Calculated properties

| Compound | Symmetry | Functional | Result |
|---|---|---|---|
| La₃Cu₂Zn | P4/mmm, #123 | r²SCAN | electrons per atom (filled shells, Zn 3d) 9.9; band centre from the Fermi level (filled shells, Zn 3d) -7.20 eV |
| UFeSi | Pnma, #62 | r²SCAN | electrons per atom (filled shells, Si 3p) 2.7; band centre from the Fermi level (filled shells, Si 3p) -3.12 eV |